First-principles data

clean TiN(100) surface, reaction Ru(EtCp)(NC4H4) → Ru(EtCp)* + NC4H4* (Ru(EtCp)(NC4H4) = (ethylcyclopentadienyl)(pyrrolyl)ruthenium), 1.16 nm² cell | rev-vdW-DF2//r²SCAN+rVV10 (remark: not checked against measurements) | energy of the adsorbed products relative to the separated reactants, with surface annealing: -2.20 eV
a-SiO2 (4.1 OH/nm²), reaction [C4H12NSi]* + Mo(MeCp)(CO)2(NO) → [C4H12NSi]Mo(MeCp)(CO)(NO)* + CO (Mo(MeCp)(CO)2(NO) = dicarbonyl(methylcyclopentadienyl)(nitrosyl)molybdenum) at a full inhibitor layer of bis(dimethylamino)dimethylsilane (bound by SiMe2(NMe2)2 + H* → SiC4H12N* + C2H7N; 2.1 per nm²), 1.45 nm² cell | HSE06-D3(BJ)//r²SCAN+rVV10 (remark: not checked against measurements; one patch of a glass that a learned potential made; the slab has a lower form) | energy change of reaction from isolated reactants to adsorbed products: 0.54 eV | ΔE, separated reactants → separated products: 0.74 eV
bare W(110), reaction [C6H6N]* + Si2Cl6 → Cl* + [C6H6N]Si(SiCl3)Cl2* at a full inhibitor layer of aniline (bound by aniline → C6H6N* + ½ H2; 2.7 per nm²), 1.48 nm² cell | rev-vdW-DF2//r²SCAN+rVV10 (remark: not checked against measurements) | energy change of reaction from isolated reactants to adsorbed products: -0.90 eV
a-HfO2 (6.7 OH/nm²), reaction O-[C6H12BO2]* + HfCl4 → O-HfCl3* + [C6H12BO2]Cl at a full inhibitor layer of pinacolborane (bound by HBpin + H* → BC6H12O2* + H2; 3.3 per nm²), 1.19 nm² cell | HSE06-D3(BJ)//r²SCAN+rVV10 (remark: not checked against measurements; a surface atom is drawn up, over an unknown barrier; includes a rearrangement of the surface; one patch of a glass that a learned potential made; other bonds change too) | energy change of reaction from isolated reactants to adsorbed products: -0.10 eV | ΔE, separated reactants → separated products: -0.11 eV
bare Cu(111), reaction [C3H7O]* + HfCp(NMe2)3 → NMe2* + [C3H7O]Hf(C5H5)(NMe2)2 (HfCp(NMe2)3 = (cyclopentadienyl)tris(dimethylamido)hafnium) at a full inhibitor layer of isopropanol (bound by iPrOH → C3H7O* + ½ H2; 3.4 per nm²), less one molecule per cell,, 1.48 nm² cell | optB88-vdW//r²SCAN+rVV10 (remark: not checked against measurements) | energy change of reaction from isolated reactants to adsorbed products: -1.08 eV | ΔE, separated reactants → separated products: -0.01 eV
a-WO3 with 4.1 OH/nm² (W native oxide model), reaction O-H* + MoCl5 → O-MoCl4* + HCl, 1.46 nm² cell | rev-vdW-DF2//r²SCAN+rVV10 (remark: not checked against measurements; one patch of a glass that a learned potential made) | overall reaction energy, separated reactants to separated products (annealed surface): -0.64 eV
clean Mo(110) surface, reaction C4H9S* + H2 → BuSH + H* at a full inhibitor layer of butanethiol (bound by BuSH → C4H9S* + ½ H2; 5.9 per nm²), 1.54 nm² cell | RPBE//r²SCAN+rVV10 (remark: r2SCAN+rVV10 missed its lab check on layers' densities and losses) | ΔE, separated reactants → separated products: 0.23 eV
Si(100)-(2×1), with one H on each dimer atom, carrying the product of Si-H* + MoO2Cl2 → Si-MoO2Cl* + HCl (with one of its O inserted into a bond of the surface), reaction MoOCl(μ-O)* + H2 → MoHCl(OH)(μ-O)*, 1.18 nm² cell | rev-vdW-DF2//r²SCAN+rVV10 (remark: not checked against measurements; a structure isn't fully relaxed; the path runs on past a lower product; the path was followed in a higher electronic state; the precursor's own reaction is doubtful) | energy change of reaction from isolated reactants to adsorbed products: 0.09 eV
2×1 reconstruction of the Si0.5Ge0.5 (100) surface terminated with one hydrogen per dimerized atom, reaction Si-H* + Ru(EtCp)2 → Si-Ru(EtCp)* + EtCpH (Ru(EtCp)2 = bis(ethylcyclopentadienyl)ruthenium), 1.22 nm² cell | rev-vdW-DF2//r²SCAN+rVV10 (remark: not checked against measurements; one random arrangement of the alloy) | energy change of reaction from isolated reactants to adsorbed products: 0.86 eV | ΔE, separated reactants → separated products: 2.06 eV | E_des of the gaseous product: 1.20 eV
clean Ru(0001) surface, reaction Hf(MeCp)2Me2 → HfC7H10* + C6H7* + CH3* (in which further bonds part too; Hf(MeCp)2Me2 = dimethylbis(methylcyclopentadienyl)hafnium), 1.57 nm² cell | optB88-vdW//r²SCAN+rVV10 (remark: not checked against measurements; other bonds change too) | energy of the adsorbed products relative to the separated reactants, with surface annealing: -3.51 eV
amorphous-like RuO2 layer on Ru(0001) with 3.8 surface OH per nm² (modelling Ru's native oxide), reaction MoO2Br2 → MoO2Br* + Br*, 1.57 nm² cell | r²SCAN+rVV10 (remark: not checked against measurements; one patch of a glass that a learned potential made) | energy change of reaction from isolated reactants to adsorbed products: -1.37 eV
clean distorted cubic-phase TaN(100), reaction Ru(chd)(CO)3 → Ru(chd)(CO)2* + CO* (Ru(chd)(CO)3 = tricarbonyl(1,3-cyclohexadiene)ruthenium), 1.54 nm² cell | optB88-vdW//r²SCAN+rVV10 (remark: not checked against measurements; a structure isn't fully relaxed; its electronic state is in doubt; the ideal slab's distortion is peculiar to this cell) | energy of the adsorbed products relative to the separated reactants, with surface annealing: -2.58 eV
amorphous Al2O3 with 7.2 OH per nm², reaction O-[C8H11O2Si]* + MoCl5 → O-MoCl4* + [C8H11O2Si]Cl at a full inhibitor layer of trimethoxy(phenyl)silane (bound by SiPh(OMe)3 + H* → SiC8H11O2* + CH4O; 1.8 per nm²), 1.11 nm² cell | r²SCAN+rVV10 (remark: not checked against measurements; a product has no bond to the surface, and might desorb; one patch of a glass that a learned potential made; the slab has a lower form) | energy change of reaction from isolated reactants to adsorbed products: -1.23 eV
Mo native oxide, modeled as a-MoO3 with 4.1 OH/nm², reaction MoCl5 → MoCl4* + Cl* at a full inhibitor layer of bis(dimethylamino)dimethylsilane (bound by SiMe2(NMe2)2 + H* → SiC4H12N* + C2H7N; 2.0 per nm²), 1.46 nm² cell | HSE06-D3(BJ)//r²SCAN+rVV10 (remark: not checked against measurements; a product has no bond to the surface, and might desorb; a surface atom is drawn up, over an unknown barrier; its electronic state is in doubt; one patch of a glass that a learned potential made) | energy change of reaction from isolated reactants to adsorbed products: -1.27 eV
2×1-reconstructed Ge(100) with both atoms of each dimer terminated by one H apiece, reaction Si2H6 → SiH2(SiH3)* + H*, 1.28 nm² cell | optB88-vdW//r²SCAN+rVV10 (remark: not checked against measurements) | energy change of reaction from isolated reactants to adsorbed products: -0.35 eV
clean Co(0001) surface, reaction Ru(EtCp)2 → C14H17Ru* + H* (by C-H scission; Ru(EtCp)2 = bis(ethylcyclopentadienyl)ruthenium) at a full inhibitor layer of trimethoxy(propyl)silane (bound by Si(nPr)(OMe)3 → SiC6H15O3* + ½ H2; 1.4 per nm²), less one molecule per cell,, 1.47 nm² cell | optB88-vdW//r²SCAN+rVV10 (remark: not checked against measurements) | energy change of reaction from isolated reactants to adsorbed products: -0.88 eV
(0001) surface of wurtzite CoO bearing 5.7 bridging OH groups per square nanometre, representing cobalt native oxide, reaction MoCl5 → MoCl4* + Cl* at a full inhibitor layer of 3-hexyne (bound by hexyne + H* → C6H11*; 2.8 per nm²), 1.40 nm² cell | HSE06-D3(BJ)//r²SCAN+rVV10 (remark: not checked against measurements) | energy change of reaction from isolated reactants to adsorbed products: -0.55 eV
OH-terminated wurtzite ZnO(0001) with a bridging hydroxyl density of 5.6 nm⁻², reaction O-H* + HfCp(NMe2)3 → O-Hf(C5H5)(NMe2)2* + HNMe2 (HfCp(NMe2)3 = (cyclopentadienyl)tris(dimethylamido)hafnium), 1.08 nm² cell | rev-vdW-DF2//r²SCAN+rVV10 (remark: not checked against measurements; other bonds change too; the polar slab has an unscreened field) | energy change of reaction from isolated reactants to adsorbed products: -2.26 eV | ΔE, separated reactants → separated products: -1.99 eV | E_des of the gaseous product: 0.27 eV
β-Si3N4(0001) with a mixed termination of Si-H at 6.0 nm⁻² and NH at 6.0 nm⁻², reaction Si-H* + Ru(EtCp)2 → Si-Ru(EtCp)* + EtCpH (Ru(EtCp)2 = bis(ethylcyclopentadienyl)ruthenium), 1.50 nm² cell | optB88-vdW//r²SCAN+rVV10 (remark: not checked against measurements) | energy change of reaction from isolated reactants to adsorbed products: 1.14 eV | ΔE, separated reactants → separated products: 1.71 eV | E_des of the gaseous product: 0.57 eV
pristine C54-TiSi2(001), reaction MoCl5 → MoCl4* + Cl* at a full inhibitor layer of ethanol (bound by EtOH → C2H5O* + H*; 5.1 per nm²), 1.57 nm² cell | optB88-vdW//r²SCAN+rVV10 (remark: not checked against measurements; the inhibitors move aside, over an unknown barrier; the slab has a lower form) | energy change of reaction from isolated reactants to adsorbed products: -1.66 eV